Computed values

Ta$_3$GaC$_2$ (0001) in P6$_3$/mmc, No. 194, sites: 1
functional: RPA, on RPBE's structures
H adsorption energy (RPA): -1.30 eV
N adsorption energy (RPA): -2.11 eV
RPA adsorption energy difference ΔE_H* − ΔE_N*: 0.82 eV

La$_3$Pd$_3$Au$_2$ (0001) in P$\bar{6}$2m, No. 189
functional: RPA, on RPBE's structures
H adsorption energy (RPA): -0.70 eV
CO adsorption energy (RPA): -1.69 eV
ΔE_H* − ΔE_CO* at the RPA level: 0.99 eV